{"compound": "RhAu3Sn6", "space_group": "#14", "method": "r²SCAN", "mean net atomic charge of Rh from Bader analysis [e]": -0.76, "mean net atomic charge of Au from Bader analysis [e]": -0.81, "mean net atomic charge of Sn from Bader analysis [e]": 0.53}
{"compound": "Ca2FeO4", "space_group": "#142", "method": "r2SCAN+U", "mean net atomic charge of Ca from Bader analysis [e]": 1.59, "mean net atomic charge of Fe from Bader analysis [e]": 1.96, "mean net atomic charge of O from Bader analysis [e]": -1.29}
{"compound": "Ti2Te3", "space_group": "#163", "method": "r2SCAN+rVV10", "mean net atomic charge of Ti from Bader analysis [e]": 1.38, "mean net atomic charge of Te from Bader analysis [e]": -0.92}
{"compound": "La5Sn2Si2", "space_group": "#64", "method": "r²SCAN", "mean net atomic charge of La from Bader analysis [e]": 1.34, "mean net atomic charge of Sn from Bader analysis [e]": -1.72, "mean net atomic charge of Si from Bader analysis [e]": -1.62}
{"compound": "Cs3KAu2Sb2", "space_group": "#6", "method": "r2SCAN+rVV10", "mean net atomic charge of Cs from Bader analysis [e]": 0.71, "mean net atomic charge of K from Bader analysis [e]": 0.77, "mean net atomic charge of Au from Bader analysis [e]": -0.71, "mean net atomic charge of Sb from Bader analysis [e]": -0.74}
{"compound": "Ba2MnTaO6", "space_group": "C2/c", "method": "r2SCAN+U", "mean net atomic charge of Ba from Bader analysis [e]": 1.59, "mean net atomic charge of Mn from Bader analysis [e]": 1.85, "mean net atomic charge of Ta from Bader analysis [e]": 2.94, "mean net atomic charge of O from Bader analysis [e]": -1.33}
{"compound": "Li2CoAgH6", "space_group": "#164", "method": "r²SCAN", "mean net atomic charge of Li from Bader analysis [e]": 0.90, "mean net atomic charge of Co from Bader analysis [e]": 0.25, "mean net atomic charge of Ag from Bader analysis [e]": 0.28, "mean net atomic charge of H from Bader analysis [e]": -0.39}
{"compound": "Ca6Au3Zn", "space_group": "#11", "method": "r²SCAN", "mean net atomic charge of Ca from Bader analysis [e]": 1.29, "mean net atomic charge of Au from Bader analysis [e]": -2.06, "mean net atomic charge of Zn from Bader analysis [e]": -1.57}
{"compound": "Ca2MnIr3Ga4", "space_group": "#115", "method": "r²SCAN", "mean net atomic charge of Ca from Bader analysis [e]": 1.43, "mean net atomic charge of Mn from Bader analysis [e]": 0.56, "mean net atomic charge of Ir from Bader analysis [e]": -1.48, "mean net atomic charge of Ga from Bader analysis [e]": 0.26}
{"compound": "ZrTiAg4", "space_group": "P4/mmm", "method": "r²SCAN", "mean net atomic charge of Zr from Bader analysis [e]": 1.46, "mean net atomic charge of Ti from Bader analysis [e]": 1.34, "mean net atomic charge of Ag from Bader analysis [e]": -0.70}
{"compound": "Rh4Pd", "space_group": "Immm", "method": "r²SCAN", "mean net atomic charge of Rh from Bader analysis [e]": 0.02, "mean net atomic charge of Pd from Bader analysis [e]": -0.07}
{"compound": "U2Pt2In", "space_group": "#127", "method": "r²SCAN", "mean net atomic charge of U from Bader analysis [e]": 1.58, "mean net atomic charge of Pt from Bader analysis [e]": -1.50, "mean net atomic charge of In from Bader analysis [e]": -0.15}